{"formula": "NASICON Na4Zr2Si3O12", "xc": "r²SCAN, of the electrons alone, at long wavelengths", "refractive index": 1.711, "birefringence": 0.032, "measured": "refractive index 1.715 (hexagonal, at 589 nm, in the basal plane)"}